Relaxed structures from a DFT study of C on O's site next to Mg on Si's site in SiO2 (P3221)

They can include metastable forms and reference structures, such as a clean host or a free molecule. Learned potentials proposed many of the starting structures, and made any amorphous part.

A periodic cell (CMgO95Si47, charge +1, net moment 1 μB), relaxed in HSE06:
144
Lattice="-12.4556 4.3147 0 -2.4911 -12.9442 0 7.4733 4.3147 10.9336" pbc="T T T"
Si -6.182 -10.768 0.046
Si -11.216 -2.177 0.002
Si -1.149 -2.151 0.1
Si -8.73 2.24 0.06
O -2.238 -6.178 0.652
O -7.251 -6.147 0.713
O -12.293 -6.045 0.702
O -9.798 -1.865 0.704
O -4.792 -10.413 0.78
O -4.808 -1.665 0.762
O -7.318 2.549 0.761
O -7.273 -2.401 1.005
O 0.171 -2.167 1.041
O -2.298 -11.222 1.052
O -4.745 -6.856 1.072
O -9.789 -6.741 1.097
O -12.275 -2.596 1.131
O -2.359 -2.469 1.11
O -4.806 1.82 1.15
O -9.75 1.616 1.168
Si -3.697 -10.988 1.814
Si -1.262 -6.695 1.845
Si -6.167 -6.648 1.783
Si -11.205 -6.457 1.816
Si -8.671 -2.244 1.78
Si -3.758 -2.21 1.832
Si -6.226 2.093 1.852
Si -11.074 1.866 2.071
O -1.805 -8.155 2.358
O -1.692 0.543 2.43
O -6.612 -8.022 2.489
O -9.02 -3.643 2.503
O -4.223 -3.608 2.519
O -11.65 -7.821 2.555
O -6.683 0.726 2.563
O -6.062 -5.505 2.93
O -11.075 -5.25 2.888
O -8.546 -1.097 2.916
O -6.111 3.269 2.947
O -3.598 -1.154 3.038
O 1.549 -1.148 3.004
O -3.54 -9.965 3.051
O -1.264 -5.703 3.061
O -11.306 0.54 3.072
Si -2.6 -8.78 3.599
Si -7.567 -8.653 3.631
Si -5.168 -4.363 3.579
Si -10.088 -4.181 3.59
Si -2.495 -0.147 3.64
Si -7.587 -0.031 3.653
Si -9.994 4.323 3.672
O -10.914 -2.884 4.136
O -3.571 -7.697 4.347
O -8.386 -7.457 4.338
C 0.81 -4.193 4.302
Mg -2.017 -4.779 4.439
O -6.076 -3.359 4.421
O -8.53 1.015 4.44
O -1.432 -1.052 4.485
O -3.253 0.935 4.548
O 1.514 1.042 4.46
O -4.064 -5.112 4.573
O -1.584 -9.343 4.719
O -6.591 -0.781 4.683
O -4.157 3.473 4.672
O -8.988 3.612 4.709
O -9.279 -4.957 4.762
O -0.443 -3.61 4.752
Si 1.295 -5.954 5.148
Si -3.83 -6.535 5.398
Si -8.703 -6.312 5.43
Si -0.966 -2.186 5.507
Si -6.226 -2.132 5.472
Si -3.6 2.203 5.49
Si -8.604 2.253 5.478
Si 1.353 2.262 5.501
O 0.062 -6.362 6.138
O -2.418 -6.032 6.071
O -9.852 -1.582 6.115
O -7.165 2.466 6.147
O -7.345 -5.969 6.235
O -4.806 -1.969 6.22
O -2.246 2.66 6.226
O -2.292 -2.765 6.273
O 2.725 2.584 6.281
O 0.215 -1.661 6.419
O -4.923 -6.859 6.483
O -7.397 -2.488 6.509
O -7.269 6.052 6.494
O 2.742 -2.404 6.603
O -4.686 1.739 6.589
O 0.231 1.832 6.57
Si -1.203 -6.409 7.128
Si -3.606 -2.369 7.213
Si -8.804 -2.15 7.229
Si -6.281 -6.511 7.31
Si -6.116 2.017 7.281
Si 3.84 2.038 7.314
Si -1.153 2.177 7.303
Si 1.381 -2.189 7.424
O -1.589 -7.779 7.876
O 3.192 -7.814 7.998
O -6.612 0.664 7.997
O 3.358 0.66 7.994
O -4.236 5.083 8.045
O -3.996 -3.672 8.082
O 0.899 -3.582 8.064
O -1.638 0.853 8.063
O -1.077 -5.266 8.239
O -3.29 -1.133 8.178
O 3.847 -5.316 8.338
O -0.96 3.379 8.35
O -5.988 -5.351 8.375
O -6.03 3.202 8.366
O 4.095 3.123 8.477
O 1.499 -1.081 8.569
Si -0.024 4.476 9.04
Si -5.067 -4.28 9.146
Si -0.09 -4.321 9.103
Si -2.546 -0.006 9.068
Si -7.644 0.052 9.078
Si -5.108 4.266 9.137
Si 2.504 -8.684 9.181
Si 2.44 0.072 9.18
O -5.996 -3.105 9.728
O 3.882 -3.099 9.701
O -3.594 0.94 9.845
O 1.513 1.242 9.779
O -0.994 5.545 9.756
O -1.041 -3.284 9.878
O -6.034 5.307 9.938
O 1.516 -7.722 10.014
O 0.801 -5.182 10.121
O -1.595 -0.727 10.146
O 0.915 3.78 10.148
O -6.796 -0.669 10.243
O -4.144 3.497 10.165
O 6.054 3.551 10.211
O 3.342 -0.584 10.341
O -4.325 -5.014 10.377
Si -1.197 -2.069 10.932
Si -6.225 -2.018 10.906
Si 3.803 -2.026 10.908
Si 1.306 2.397 10.879

A periodic cell (CMgO95Si47, net moment 2 μB), relaxed in HSE06:
144
Lattice="-12.4556 4.3147 0 -2.4911 -12.9442 0 7.4733 4.3147 10.9336" pbc="T T T"
Si -6.154 -10.733 0.023
Si -8.639 -6.374 0.035
Si -11.169 -2.123 0.035
Si -6.155 -2.093 0.033
O -2.189 -6.353 0.472
O -12.11 2.775 0.516
O -7.193 2.555 0.646
O -12.209 -6.086 0.666
O -7.207 -6.123 0.727
O -4.67 -1.958 0.672
O -9.72 -1.866 0.705
O -4.733 -10.564 0.754
O -4.715 -6.924 1.035
O -2.22 -11.125 1.15
O -9.689 1.843 1.091
O -4.74 1.766 1.135
O -9.719 -6.727 1.176
O -12.222 -2.585 1.154
O -7.203 -2.514 1.175
O -2.07 -2.455 1.253
Si -11.159 2.14 1.711
Si -1.268 -6.743 1.77
Si -6.082 -6.555 1.796
Si -11.165 -6.457 1.839
Si -8.651 -2.24 1.846
Si -3.598 -2.197 1.822
Si -6.165 2.118 1.8
Si -3.642 -10.954 1.877
O 0.59 -3.448 2.263
O -1.746 -8.186 2.364
O -11.602 -7.795 2.616
O -6.549 -7.842 2.635
O -9.085 -3.575 2.629
O -1.512 0.59 2.603
O -6.671 0.803 2.569
O -3.829 -3.543 2.696
O -5.828 -5.302 2.782
Mg -1.138 -3.861 2.761
O 1.483 -1.015 2.835
O -3.602 -0.936 2.818
O -6.024 3.346 2.831
O -1.447 -5.666 2.889
O -11.1 -5.235 2.891
O -8.529 -1.028 2.899
O -3.62 -9.828 3.029
Si -2.629 -8.688 3.611
Si -7.515 -8.639 3.648
Si -4.951 -4.279 3.643
Si -7.604 0.051 3.643
Si -10.082 4.356 3.63
Si -10.14 -4.206 3.676
Si -2.446 -0.178 3.655
O -3.52 -7.542 4.322
O -5.932 -3.169 4.267
O -11.03 -3.013 4.321
O -1.564 -1.382 4.352
O -8.558 1.1 4.397
O 1.369 1.074 4.36
O -8.41 -7.577 4.465
O -4.096 3.372 4.585
O -6.638 -0.674 4.716
O -3.144 0.831 4.689
O -1.679 -9.326 4.753
O -9.284 -5.044 4.773
O -4.13 -5.018 4.804
O -9.173 3.632 4.759
O -0.608 -3.8 4.858
C 0.523 -4.53 5.009
Si -6.189 -2.054 5.41
Si -8.701 -6.367 5.495
Si -3.696 -6.425 5.47
Si 1.17 -6.211 5.476
Si -3.585 2.163 5.515
Si 1.266 2.247 5.457
Si -8.68 2.283 5.481
Si -1.07 -2.33 5.564
O 2.699 2.477 6.146
O -7.316 -6.014 6.239
O -4.801 -1.8 6.196
O -9.837 -1.674 6.176
O -7.245 2.538 6.168
O -2.344 -6.171 6.297
O 0.216 -1.753 6.301
O -2.287 2.66 6.326
O -7.35 -2.564 6.408
O -4.851 -6.88 6.504
O -2.299 -2.606 6.541
O -4.757 1.759 6.543
O 0.173 -6.868 6.566
O 2.724 -2.486 6.623
O 0.194 1.803 6.579
O -7.274 6.069 6.596
Si -8.73 -2.262 7.196
Si -6.218 -6.56 7.292
Si -1.21 -6.615 7.346
Si -3.71 -2.285 7.278
Si 3.751 2.032 7.277
Si -6.168 2.051 7.268
Si 1.325 -2.269 7.375
Si -1.186 2.08 7.355
O 3.226 -7.941 7.907
O -4.199 -3.641 7.972
O 0.808 -3.636 8.047
O -6.647 0.677 7.96
O -1.697 0.687 7.978
O 3.274 0.679 8.009
O -4.214 5.026 8.007
O -1.614 -7.999 8.058
O 3.974 -5.484 8.345
O -6.032 -5.431 8.425
O -3.505 -1.142 8.386
O -6.033 3.202 8.39
O 3.852 3.213 8.369
O -1.029 -5.455 8.457
O 1.436 -1.136 8.503
O -0.98 3.149 8.536
Si 2.316 -8.633 9.048
Si -5.112 -4.312 9.121
Si -7.606 -0.025 9.05
Si -2.592 -0.03 9.114
Si -5.093 4.279 9.136
Si -0.103 -4.351 9.178
Si 2.379 -0.012 9.155
Si -0.061 4.292 9.19
O 3.814 -3.254 9.648
O 1.41 -7.534 9.796
O -6.043 -3.196 9.814
O 1.411 1.08 9.838
O -1.014 5.42 9.819
O -1.051 -3.271 9.905
O -3.548 1.026 9.851
O -6.011 5.367 9.913
O -4.128 -4.981 10.201
O -6.703 -0.687 10.213
O -1.61 -0.723 10.188
O -4.146 3.542 10.205
O 5.712 3.58 10.17
O 0.867 -5.027 10.277
O 3.34 -0.704 10.25
O 0.885 3.631 10.324
Si 3.802 -2.147 10.826
Si -6.175 -2.032 10.929
Si 6.385 2.323 10.902
Si -1.159 6.6 10.911

A periodic cell (CMgO95Si47, charge -1, net moment 1 μB), relaxed in HSE06:
144
Lattice="-12.4556 4.3147 0 -2.4911 -12.9442 0 7.4733 4.3147 10.9336" pbc="T T T"
Si -6.144 -10.647 0.024
Si -8.583 -6.411 0.039
Si -11.229 -2.147 0.024
Si -6.217 -2.112 -0.001
Si -1.22 -1.988 0.002
O -7.109 -6.091 0.629
O -2.316 -6.084 0.678
O -7.357 2.684 0.731
O -4.758 -10.462 0.795
Mg -13.522 -5.57 0.799
O -9.855 -1.865 0.807
O -4.867 -1.747 0.796
O -12.281 2.59 0.751
O -11.696 -5.781 0.878
O -4.713 -6.995 1.045
O -7.342 -2.603 1.044
O -9.804 1.785 1.05
O -4.85 1.905 1.039
O -12.35 -2.676 1.069
O -2.339 -2.388 1.092
O -9.445 -6.98 1.275
O -2.241 -11.036 1.672
Si -6.104 -6.634 1.768
Si -1.293 -6.635 1.784
Si -8.707 -2.313 1.844
Si -3.747 -2.232 1.848
Si -11.195 2.063 1.814
Si -6.251 2.162 1.79
Si -10.903 -6.617 1.919
Si -3.75 -10.877 2.013
O -1.841 -8.053 2.4
O -11.623 -7.984 2.451
O -6.663 -7.955 2.497
O -4.126 -3.664 2.487
O 0.745 -3.647 2.458
O -6.723 0.768 2.456
O -9.138 -3.665 2.603
O -1.874 0.693 2.614
O -5.92 -5.499 2.903
O -1.107 -5.508 2.911
O -8.495 -1.119 2.905
O -3.672 -1.153 3.038
O 1.461 -1.156 2.973
O -6.076 3.257 2.962
O -3.873 -9.667 3.135
O -10.692 -5.74 3.278
Si -7.597 -8.595 3.646
Si -5.051 -4.352 3.618
Si -0.175 -4.363 3.57
Si -7.563 -0.002 3.599
Si -10.036 4.3 3.602
Si -2.724 -8.677 3.659
Si -2.742 -0.033 3.73
Si -10 -4.389 3.761
O -11.138 -3.356 4.278
O -1.126 -3.266 4.263
O -6.016 -3.246 4.279
O -3.46 -7.468 4.423
O -8.477 -7.447 4.359
O -8.499 1.044 4.385
O 1.502 1.033 4.414
O -3.684 1.039 4.471
O -6.564 -0.711 4.65
O -1.675 -9.384 4.664
O 0.761 -5.086 4.662
O -9.056 3.599 4.683
O -4.144 -4.986 4.793
O -1.761 -0.746 4.796
O -4.182 3.624 4.757
O -9.002 -4.863 4.947
Si 1.239 -6.463 5.348
Si -6.145 -2.081 5.394
Si -1.23 -2.132 5.41
Si -8.623 2.257 5.442
Si -8.622 -6.331 5.517
Si -3.652 -6.326 5.54
Si 1.311 2.24 5.454
Si -3.711 2.275 5.503
O -9.737 -1.931 5.907
O 0.225 -1.891 6.045
O -4.738 -1.854 6.145
O -7.2 -6.172 6.238
O -7.213 2.538 6.164
O -2.258 2.49 6.162
O 2.706 2.548 6.203
O -2.239 -6.038 6.252
O 0.233 -6.858 6.542
O -2.25 -2.635 6.546
O -7.261 -2.518 6.468
O 2.736 -2.461 6.552
O 0.229 1.848 6.589
O -7.245 6.136 6.582
O -4.713 -6.793 6.665
O -4.727 1.897 6.686
Si -8.717 -2.25 7.108
Si 1.288 -2.226 7.204
Si -1.146 -6.557 7.316
Si -3.651 -2.282 7.264
Si -6.187 2.091 7.327
Si -1.192 2.103 7.306
Si 3.793 2.085 7.3
Si -6.142 -6.546 7.383
O 3.262 -7.866 7.933
O -1.633 -7.917 8.024
O 3.735 -5.25 8.03
O -4.113 -3.612 8.035
O 0.86 -3.564 7.986
O -6.65 0.712 7.976
O 3.348 0.714 8.023
O -1.594 0.767 8.109
O -4.111 5.046 8.139
O 1.332 -0.976 8.222
O -3.439 -1.071 8.296
O -1.115 3.338 8.349
O -0.935 -5.428 8.437
O -6.082 -5.325 8.425
O -6.086 3.277 8.423
O 3.925 3.254 8.404
Si -7.491 -0.329 8.918
Si 2.395 -0.089 9.048
Si 2.378 -8.569 9.081
Si -0.026 -4.289 9.118
Si -5.228 -4.12 9.095
Si -2.564 -0.024 9.14
Si -0.141 4.373 9.111
Si -5.12 4.322 9.175
O -6.256 -2.909 9.362
C -6.466 -1.57 9.73
O 1.444 -7.497 9.837
O -1.003 -3.229 9.825
O -3.548 1.056 9.82
O -1.008 5.553 9.8
O 3.296 -1.099 9.929
O 1.572 0.984 9.926
O -6.052 5.424 9.889
O 4.254 -3.645 10.029
O 0.954 -4.947 10.214
O 0.737 3.534 10.18
O 5.84 3.665 10.153
O -4.389 -4.863 10.294
O -1.669 -0.755 10.267
O -4.242 3.55 10.289
Si 3.844 -2.318 10.836
Si -1.285 6.712 10.912

A periodic cell (CMgO95Si47, charge +1, net moment 1 μB), relaxed in DD-r2SCAN (41.7% exact exchange):
144
Lattice="-12.2604 4.2471 0 -2.4521 -12.7414 0 7.3562 4.2471 10.7833" pbc="T T T"
Si -6.072 -10.568 0.048
Si -11.038 -2.138 0.005
Si -8.564 2.224 0.041
Si -1.128 -2.111 0.104
O -7.085 -6.07 0.644
O -2.153 -6.083 0.622
O -12.047 -5.968 0.638
O -9.596 -1.859 0.641
O -4.66 -10.246 0.721
O -4.665 -1.67 0.688
O -7.13 2.506 0.679
O -12.03 2.108 0.959
O -2.212 -11.068 1.066
O -4.623 -6.758 1.108
O -9.582 -6.663 1.109
O -7.102 -2.367 1.059
O -12.035 -2.57 1.169
O -2.262 -2.456 1.174
O -9.528 1.604 1.18
O -4.667 1.777 1.188
Si -3.622 -10.845 1.781
Si -6.066 -6.58 1.755
Si -1.228 -6.608 1.837
Si -11.013 -6.406 1.777
Si -8.529 -2.245 1.758
Si -3.692 -2.216 1.809
Si -6.114 2.02 1.812
Si -10.878 1.805 2.03
O -1.79 -8.056 2.314
O -6.556 -7.947 2.416
O -8.91 -3.643 2.435
O -1.706 0.499 2.353
O -11.488 -7.771 2.464
O -4.188 -3.604 2.463
O -6.62 0.649 2.451
O -6.013 -5.467 2.918
O -10.925 -5.242 2.879
O -8.462 -1.13 2.914
O -6.052 3.146 2.945
O -3.494 -9.853 3.03
O -3.585 -1.178 3.021
O 1.497 -1.184 3.01
O -11.139 0.474 2.974
O -1.281 -5.641 3.058
Si -5.139 -4.308 3.534
Si -9.956 -4.15 3.54
Si -2.593 -8.645 3.553
Si -7.492 -8.538 3.579
Si -2.491 -0.155 3.579
Si -7.512 -0.032 3.585
Si -9.872 4.25 3.616
O -10.776 -2.86 4.054
O -3.577 -7.559 4.246
O -8.312 -7.338 4.244
C 0.806 -4.152 4.218
O -6.034 -3.266 4.315
O -8.428 1.061 4.311
O 1.449 1.078 4.328
Mg -2.025 -4.66 4.389
O -1.426 -1.021 4.433
O -3.237 0.94 4.455
O -4.059 -5.011 4.562
O -4.117 3.451 4.646
O -1.599 -9.15 4.704
O -9.147 -4.868 4.728
O -0.419 -3.549 4.66
O -6.531 -0.719 4.651
O -8.887 3.612 4.702
Si 1.284 -5.878 5.068
Si -3.784 -6.438 5.334
Si -8.556 -6.217 5.36
Si -6.128 -2.071 5.39
Si -0.922 -2.148 5.421
Si -8.459 2.242 5.396
Si -3.535 2.184 5.422
Si 1.339 2.244 5.418
O -2.363 -5.955 5.961
O -9.651 -1.578 5.987
O -7.006 2.422 6.016
O 0.097 -6.274 6.09
O -7.166 -5.903 6.094
O -4.686 -1.929 6.071
O 2.736 2.522 6.139
O -2.159 2.617 6.101
O -2.221 -2.75 6.194
O 0.263 -1.628 6.306
O -4.798 -6.793 6.468
O -7.232 -2.445 6.474
O 2.752 -2.393 6.548
O 0.28 1.789 6.522
O -7.096 5.952 6.472
O -4.57 1.713 6.552
Si -1.188 -6.353 7.027
Si -3.549 -2.377 7.097
Si -8.662 -2.152 7.132
Si -6.185 -6.468 7.219
Si -6.023 1.945 7.182
Si 3.783 1.972 7.219
Si -1.125 2.101 7.203
Si 1.379 -2.195 7.326
O -1.597 -7.729 7.726
O 3.123 -7.759 7.842
O -6.561 0.587 7.829
O -3.996 -3.695 7.887
O 0.856 -3.592 7.891
O 3.265 0.603 7.859
O -1.657 0.765 7.878
O -4.233 4.923 7.885
O -3.269 -1.202 8.127
O -1.091 -5.258 8.172
O -5.954 -5.349 8.327
O 3.729 -5.288 8.274
O -5.994 3.072 8.313
O -0.974 3.246 8.298
O 3.976 3.033 8.401
O 1.464 -1.138 8.505
Si -2.547 -0.022 8.939
Si -0.052 4.38 8.917
Si -0.124 -4.26 8.969
Si -5.025 -4.242 9.006
Si -7.562 0.032 8.953
Si -5.087 4.174 9.02
Si 2.423 -8.557 9.051
Si 2.371 0.05 9.064
O -5.927 -3.046 9.55
O 3.804 -3.031 9.554
O 1.441 1.221 9.621
O -1.008 5.475 9.582
O -1.062 -3.171 9.658
O -3.584 0.956 9.663
O 1.455 -7.541 9.816
O -5.996 5.249 9.765
O 0.881 3.741 10.046
O 0.749 -5.033 10.052
O -1.602 -0.659 10.057
O -6.704 -0.643 10.122
O -4.124 3.473 10.08
O 5.909 3.522 10.111
O -4.252 -4.902 10.242
O 3.278 -0.549 10.237
Si -6.112 -1.987 10.744
Si 1.296 2.359 10.734
Si -1.166 -2.017 10.767
Si 3.761 -1.984 10.772

A periodic cell (CMgO95Si47, net moment 2 μB), relaxed in DD-r2SCAN (41.7% exact exchange):
144
Lattice="-12.2604 4.2471 0 -2.4521 -12.7414 0 7.3562 4.2471 10.7833" pbc="T T T"
Si -6.052 -10.53 0.027
Si -8.505 -6.252 0.025
Si -10.995 -2.063 0.039
Si -6.064 -2.029 0.022
O -2.122 -6.218 0.473
O -11.901 2.734 0.527
O -11.982 -5.983 0.618
O -4.571 -1.911 0.607
O -7.032 2.513 0.589
O -4.616 -10.371 0.701
O -7.062 -6.027 0.671
O -9.539 -1.825 0.666
O -4.604 -6.803 1.07
O -9.494 1.836 1.11
O -2.148 -10.961 1.163
O -9.536 -6.647 1.182
O -12 -2.558 1.173
O -7.061 -2.474 1.183
O -4.62 1.745 1.167
O -2.028 -2.421 1.269
Si -10.974 2.063 1.701
Si -3.579 -10.801 1.843
Si -1.236 -6.657 1.766
Si -5.999 -6.486 1.773
Si -10.992 -6.406 1.803
Si -8.518 -2.239 1.819
Si -3.563 -2.188 1.787
Si -6.07 2.044 1.771
O 0.585 -3.481 2.163
O -1.744 -8.093 2.312
O -11.475 -7.757 2.501
O -6.508 -7.794 2.527
O -8.988 -3.589 2.527
O -1.537 0.54 2.51
O -6.608 0.712 2.46
O -3.836 -3.542 2.603
Mg -1.125 -3.825 2.735
O -5.809 -5.286 2.815
O -3.601 -0.97 2.811
O -1.431 -5.618 2.902
O -10.953 -5.244 2.904
O -8.43 -1.086 2.923
O 1.417 -1.092 2.883
O -5.99 3.213 2.855
O -3.58 -9.72 3.022
Si -2.616 -8.557 3.568
Si -7.445 -8.526 3.595
Si -10.005 -4.173 3.617
Si -4.927 -4.224 3.599
Si -2.443 -0.189 3.596
Si -7.516 0.035 3.588
Si -9.959 4.267 3.583
O -3.51 -7.405 4.232
O -5.881 -3.091 4.19
O -10.883 -2.974 4.227
O -1.555 -1.356 4.303
O -8.443 1.126 4.287
O 1.328 1.094 4.264
O -8.316 -7.431 4.366
O -3.112 0.84 4.603
O -4.056 3.354 4.566
O -1.673 -9.143 4.727
O -9.137 -4.93 4.74
O -6.552 -0.622 4.689
O -9.04 3.622 4.734
O -4.093 -4.908 4.768
O -0.575 -3.724 4.77
C 0.552 -4.451 4.916
Si -6.069 -1.993 5.345
Si -3.623 -6.309 5.391
Si -8.542 -6.25 5.424
Si 1.186 -6.122 5.387
Si 1.267 2.232 5.386
Si -8.52 2.269 5.401
Si -1.019 -2.285 5.49
Si -3.509 2.15 5.453
O -9.617 -1.672 6.039
O 2.714 2.439 6.024
O -7.071 2.497 6.036
O -2.242 -6.072 6.145
O -7.134 -5.926 6.107
O -4.652 -1.761 6.053
O 0.275 -1.711 6.188
O -2.185 2.63 6.204
O -7.16 -2.503 6.401
O -4.708 -6.773 6.476
O 0.233 -6.753 6.512
O -2.199 -2.567 6.508
O -4.624 1.741 6.523
O 0.254 1.772 6.539
O 2.742 -2.451 6.566
O -7.101 5.986 6.557
Si -8.572 -2.239 7.114
Si -6.1 -6.481 7.199
Si -1.171 -6.53 7.233
Si -3.631 -2.268 7.175
Si -6.059 2.004 7.176
Si 3.713 1.986 7.183
Si 1.335 -2.25 7.279
Si -1.145 2.029 7.261
O 3.17 -7.847 7.789
O -4.171 -3.619 7.813
O -6.574 0.634 7.818
O -1.696 0.641 7.83
O -1.619 -7.907 7.903
O 0.784 -3.617 7.896
O 3.21 0.636 7.873
O -4.178 4.905 7.86
O 3.852 -5.406 8.275
O -3.481 -1.162 8.311
O -5.986 3.125 8.317
O 3.773 3.135 8.295
O -5.966 -5.388 8.357
O -1.037 -5.402 8.364
O 1.411 -1.161 8.434
O -0.992 3.064 8.463
Si 2.257 -8.488 8.94
Si -7.523 -0.01 8.934
Si -0.129 -4.276 9.042
Si -5.062 -4.237 8.99
Si -2.586 -0.022 8.987
Si 2.321 -0.001 9.038
Si -5.052 4.22 9.014
Si -0.094 4.237 9.059
O 3.743 -3.14 9.507
O 1.357 -7.366 9.632
O -5.982 -3.105 9.638
O -1.034 5.385 9.637
O -1.067 -3.168 9.707
O -3.528 1.06 9.675
O 1.352 1.109 9.657
O -5.945 5.337 9.748
O -4.079 -4.845 10.091
O -1.621 -0.659 10.092
O -6.63 -0.635 10.106
O -4.117 3.531 10.104
O 5.597 3.578 10.092
O 0.816 -4.899 10.174
O 3.267 -0.633 10.166
O 0.839 3.628 10.213
Si 3.755 -2.07 10.702
Si -6.076 -1.977 10.776
Si 6.282 2.314 10.774
Si -1.131 6.532 10.753

A periodic cell (CMgO95Si47, charge -1, net moment 1 μB), relaxed in DD-r2SCAN (41.7% exact exchange):
144
Lattice="-12.2604 4.2471 0 -2.4521 -12.7414 0 7.3562 4.2471 10.7833" pbc="T T T"
Si -6.018 -10.469 0.022
Si -8.424 -6.296 0.044
Si -11.017 -2.085 0.02
Si -6.087 -2.053 0.005
Si -1.175 -1.952 0.005
O -6.941 -6.014 0.593
O -2.204 -5.994 0.635
O -4.608 -10.315 0.731
O -9.618 -1.821 0.736
O -4.704 -1.721 0.731
O -12.016 2.524 0.686
O -7.168 2.633 0.681
O -11.476 -5.738 0.805
Mg -13.286 -5.461 0.815
O -4.57 -6.871 1.095
O -12.077 -2.619 1.107
O -7.144 -2.555 1.095
O -2.224 -2.375 1.138
O -9.577 1.755 1.094
O -4.7 1.862 1.082
O -9.243 -6.874 1.29
O -2.148 -10.899 1.683
Si -5.986 -6.552 1.76
Si -1.233 -6.544 1.768
Si -8.541 -2.292 1.82
Si -3.653 -2.226 1.825
Si -10.99 2.006 1.793
Si -6.12 2.101 1.772
Si -10.719 -6.549 1.876
Si -3.656 -10.746 1.971
O -1.797 -7.965 2.333
O -11.436 -7.905 2.395
O -6.559 -7.875 2.443
O -4.084 -3.647 2.418
O 0.728 -3.625 2.407
O -6.622 0.713 2.397
O -9.024 -3.641 2.524
O -1.85 0.638 2.543
O -1.104 -5.454 2.919
O -5.864 -5.442 2.911
O -8.384 -1.134 2.91
O -3.624 -1.179 3.031
O 1.413 -1.162 2.96
O -5.992 3.168 2.96
O -3.809 -9.551 3.085
O -10.586 -5.66 3.224
Si -0.19 -4.289 3.534
Si -7.491 -8.463 3.604
Si -2.695 -8.536 3.595
Si -4.998 -4.28 3.573
Si -7.465 0.002 3.558
Si -9.903 4.239 3.552
Si -9.889 -4.321 3.689
Si -2.715 -0.035 3.68
O -11.006 -3.27 4.178
O -5.94 -3.151 4.193
O -1.135 -3.175 4.176
O -8.359 -7.3 4.273
O -3.434 -7.31 4.299
O -8.393 1.075 4.287
O 1.455 1.063 4.321
O -3.645 1.062 4.368
O -1.672 -9.188 4.639
O -6.484 -0.655 4.639
O 0.73 -4.965 4.651
O -8.947 3.59 4.667
O -4.126 3.607 4.739
O -4.094 -4.865 4.76
O -1.751 -0.695 4.777
O -8.908 -4.767 4.881
Si 1.227 -6.349 5.275
Si -1.197 -2.078 5.343
Si -6.034 -2.024 5.332
Si -8.474 -6.208 5.439
Si -8.475 2.249 5.373
Si 1.308 2.236 5.384
Si -3.636 2.254 5.433
Si -3.583 -6.211 5.453
O -9.539 -1.932 5.775
O 0.271 -1.865 5.925
O -4.616 -1.819 6.04
O -2.173 2.442 6.045
O -7.046 2.51 6.034
O -7.043 -6.039 6.112
O -2.157 -5.956 6.123
O 2.718 2.527 6.08
O -7.103 -2.485 6.426
O 0.28 -6.76 6.496
O -2.167 -2.599 6.499
O 2.746 -2.425 6.513
O 0.28 1.825 6.546
O -7.08 6.039 6.535
O -4.603 -6.697 6.591
O -4.607 1.851 6.63
Si -8.578 -2.264 7.005
Si 1.28 -2.229 7.107
Si -1.119 -6.486 7.218
Si -3.582 -2.281 7.177
Si -6.079 2.026 7.216
Si -1.157 2.037 7.212
Si 3.746 2.026 7.2
Si -6.037 -6.464 7.273
O 3.193 -7.818 7.784
O 0.818 -3.574 7.829
O -6.593 0.647 7.79
O -1.641 -7.845 7.872
O -4.088 -3.61 7.889
O 3.259 0.651 7.852
O 3.617 -5.231 7.951
O -1.586 0.692 7.955
O -4.087 4.918 7.96
O 1.278 -1.026 8.161
O -3.405 -1.118 8.25
O 3.838 3.143 8.343
O -6.017 3.16 8.349
O -1.124 3.228 8.288
O -0.953 -5.395 8.369
O -6.004 -5.301 8.362
Si -7.418 -0.334 8.783
Si 2.327 -0.092 8.922
Si 2.317 -8.452 8.962
Si -0.052 -4.236 8.995
Si -5.167 -4.075 8.99
Si -2.536 -0.039 9.029
Si -5.066 4.243 9.038
Si -0.163 4.294 8.991
O -6.173 -2.876 9.271
C -6.39 -1.535 9.614
O -1.016 5.486 9.639
O 1.402 -7.346 9.659
O -1.006 -3.146 9.658
O 1.516 1.012 9.743
O -3.503 1.067 9.66
O -5.985 5.364 9.708
O 3.235 -1.028 9.849
O 4.155 -3.553 9.851
O 0.919 -4.837 10.113
O 0.719 3.523 10.087
O 5.723 3.637 10.067
O -4.311 -4.767 10.186
O -1.63 -0.701 10.172
O -4.181 3.533 10.17
Si 3.808 -2.254 10.699
Si -1.233 6.617 10.772
